First-principles data

DFT-r2SCAN predicts that CoMo$_{2}$ in I4/mcm (at the lattice parameters of Ta$_{2}$Co) has a mean nearest-neighbour distance of 2.568 Å and an average nearest-neighbor distance at the 15-coordinate Mo site of 2.969 Å.